monoclinic AgCuHgSe2SnTe2 (C2), +1.6% biaxial strain in the (010) plane
functional: HSE06
elastic strain energy: 2.250 meV/atom
mean in-plane stress (negative in compression): 0.759 GPa

NbIr3 (Pm-3m), +1% uniaxial strain along [111]
functional: PET-OMAD-S (machine-learned potential)
elastic strain energy: 2.483 meV/atom
σ_uniaxial (tensile > 0): 5.468 GPa

monoclinic hafnium triselenide (P2_1/m), -1% biaxial strain in the (001) plane
functional: HSE06+D3(BJ)
elastic strain energy: 2.439 meV/atom

CdI2-type hafnium disulphide, +3% uniaxial strain along [1-100]
functional: rev-vdW-DF2
elastic strain energy: 7.888 meV/atom
σ_uniaxial (tensile > 0): 3.877 GPa

SiO2 (C2221), +4.5% uniaxial strain along [001]
functional: PBEsol
elastic strain energy: 3.565 meV/atom
σ_uniaxial (tensile > 0): 2.548 GPa

orthorhombic Al4NiRhRu2 (Pmm2), -3% uniaxial strain along [100]
functional: PBEsol
elastic strain energy: 10.37 meV/atom
σ_uniaxial (tensile > 0): -8.627 GPa

hexagonal Se2Te4W3 (P-6m2), -2.4% uniaxial strain along [0001], other dimensions held
functional: r²SCAN+rVV10
elastic strain energy: 2.163 meV/atom
σ_uniaxial (tensile > 0): -1.267 GPa

trigonal CaP2Zn2 (P-3m1), +3% biaxial strain in the (0001) plane, other dimensions held
functional: PET-OMat-S (machine-learned potential)
elastic strain energy: 17.26 meV/atom
mean in-plane stress (negative in compression): 4.433 GPa

LN-type zinc metastannate, +1.5% uniaxial strain along [0001]
functional: r²SCAN
elastic strain energy: 1.623 meV/atom
σ_uniaxial (tensile > 0): 3.096 GPa

magnesia, +1.5% shear strain between [001] and [110]
functional: rigid-ion Morse (force field)
elastic strain energy: 0.703 meV/atom
τ_shear: 1.577 GPa

hexagonal close-packed titanium, +1.8% shear strain between [0001] and [11-20]
functional: GFN1-xTB (tight binding)
elastic strain energy: 0.855 meV/atom
τ_shear: 0.838 GPa

orthorhombic Bi2NbTa (Pmm2), +2% biaxial strain in the (010) plane, other dimensions held
functional: PET-MAD-S 1.6 (machine-learned potential)
elastic strain energy: 14.30 meV/atom
mean in-plane stress (negative in compression): 4.768 GPa

AlB2N3 (P3m1), +1% uniaxial strain along [11-20], other dimensions held
functional: PET-OMAD-S (machine-learned potential)
elastic strain energy: 1.273 meV/atom
σ_uniaxial (tensile > 0): 5.395 GPa

orthorhombic cadmium metaborate (Cccm), -0.8% uniaxial strain along [100]
functional: r²SCAN+D3(BJ)-ATM
elastic strain energy: 0.883 meV/atom
σ_uniaxial (tensile > 0): -3.796 GPa

triclinic Bi3Br4S4Sb (P1), +2.4% biaxial strain in the (100) plane
functional: r²SCAN+D3(BJ)
elastic strain energy: 4.796 meV/atom
mean in-plane stress (negative in compression): 1.078 GPa

triclinic BiLa3O12Sc4 (P1), +2% biaxial strain in the (001) plane
functional: PET-MAD-S 1.6 (machine-learned potential)
elastic strain energy: 7.730 meV/atom
mean in-plane stress (negative in compression): 4.401 GPa

MgAl2O4 spinel (Fd-3m), +2.4% uniaxial strain along [111]
functional: PBEsol
elastic strain energy: 5.758 meV/atom
σ_uniaxial (tensile > 0): 8.094 GPa

hexagonal HgLaMg2P3 (P6_3/mmc), -1.2% uniaxial strain along [11-20]
functional: CHGNet 0.3.0 (machine-learned potential)
elastic strain energy: 0.539 meV/atom
σ_uniaxial (tensile > 0): -0.575 GPa

monoclinic AgKO4Zn3 (Cm), +0.8% biaxial strain in the (010) plane
functional: MACE-MPA-0 (machine-learned potential)
elastic strain energy: 0.756 meV/atom
mean in-plane stress (negative in compression): 1.051 GPa

cubic IK2O6Y (Fm-3m), +2% biaxial strain in the (001) plane
functional: r²SCAN+rVV10
elastic strain energy: 9.377 meV/atom
mean in-plane stress (negative in compression): 5.703 GPa

orthorhombic barium zincate (Cmcm), +1% biaxial strain in the (010) plane
functional: rigid-ion Morse (force field)
elastic strain energy: 1.169 meV/atom
mean in-plane stress (negative in compression): 1.194 GPa

molybdenum(VI) oxide-II (P2_1/m), +1.5% uniaxial strain along [001]
functional: rVV10
elastic strain energy: 0.287 meV/atom
σ_uniaxial (tensile > 0): 0.462 GPa

ZnHgSeTe (P3m1), +1.5% biaxial strain in the (001) plane
functional: PBEsol
elastic strain energy: 3.354 meV/atom
mean in-plane stress (negative in compression): 1.245 GPa

tetragonal Si2Sn (I-4m2), +2% biaxial strain in the (001) plane, other dimensions held
functional: LDA
elastic strain energy: 9.704 meV/atom
mean in-plane stress (negative in compression): 3.067 GPa

tetragonal AlLaLi2O4 (I-42m), +2.4% biaxial strain in the (110) plane
functional: optB88-vdW
elastic strain energy: 6.469 meV/atom
mean in-plane stress (negative in compression): 3.533 GPa

tetragonal AgAlZr2 (P4/mmm), +1.5% uniaxial strain along [110], other dimensions held
functional: PET-OMAD-S (machine-learned potential)
elastic strain energy: 2.111 meV/atom
σ_uniaxial (tensile > 0): 2.465 GPa

monoclinic CdHgS3SeZn2 (Pm), -1.2% biaxial strain in the (001) plane
functional: r²SCAN
elastic strain energy: 2.052 meV/atom
mean in-plane stress (negative in compression): -1.187 GPa

hexagonal calcium zinc oxysulfide (P6_3mc), +0.75% uniaxial strain along [11-20]
functional: LDA
elastic strain energy: 0.311 meV/atom
σ_uniaxial (tensile > 0): 0.801 GPa

hexagonal CsLa2O4Rb (P-6m2), -1.5% biaxial strain in the (0001) plane
functional: PBEsol
elastic strain energy: 5.513 meV/atom
mean in-plane stress (negative in compression): -3.013 GPa

trigonal Al2BGaP4 (P3m1), +1.5% biaxial strain in the (0001) plane, other dimensions held
functional: optPBE-vdW
elastic strain energy: 5.283 meV/atom
mean in-plane stress (negative in compression): 2.943 GPa

triclinic As3HgMgPSn2 (P1), +2.25% biaxial strain in the (001) plane, other dimensions held
functional: r²SCAN
elastic strain energy: 10.18 meV/atom
mean in-plane stress (negative in compression): 2.518 GPa

monoclinic In4O8Sn (C2/m), -0.8% uniaxial strain along [001]
functional: r²SCAN+rVV10
elastic strain energy: 0.307 meV/atom
σ_uniaxial (tensile > 0): -0.857 GPa